Compound & Symmetry & Functional & Result \\
\hline
cubic ZnPo & F$\bar{4}$3m, cubic & GAM & Hill shear modulus 14.64 GPa; polycrystalline Young's modulus (Hill) 37.27 GPa; stiffness matrix element C11 40.67 GPa; stiffness matrix element C12 20.65 GPa; stiffness matrix element C44 18.90 GPa; isotropic Poisson ratio (VRH) 0.273 \\
tetragonal ZrRh$_{6}$Al & P4/mmm, tetragonal & mBEEF & density of states N(E) averaged over approximately E$_{F}$ ± 0.2 eV 0.703 states/eV per atom \\